When Li(NH3)B3H8 [Cc] is calculated with r2SCAN + spin-orbit coupling, the valence-band spin splitting Δ_v is 0.00 meV and the conduction-electron spin splitting is 0.00 meV.